Simulation summary

Br$_3$ClRb$_4$ in Pm-3m, +2.4% [110] uniaxial strain / HSE06 hybrid DFT / computed smallest direct gap 5.468 eV / energy relative to the unstrained cell 1.038 meV/atom / uniaxial stress, positive in tension 0.340 GPa